Calculated properties

| Formula | Symmetry | Method | Result |
|---|---|---|---|
| rhombohedral B₂BaGeO₆ | R-3 | PBE | mass density 4.49 g/cm3; formation energy ΔEcp relative to the most competing phases 37 meV/atom; crystal binding energy relative to isolated atoms 6.04 eV per atom |
| tetragonal GdRu₄Si₃W | P4/nmm | r2SCAN | highest magnetic moment on any atom 7.06 μ_B; saturation magnetic polarisation Js 0.00 T; magnitude of the spin polarisation P at the Fermi energy 0.0 %; energy gain of the FM state over the most stable alternative spin configuration -2 meV per magnetic atom |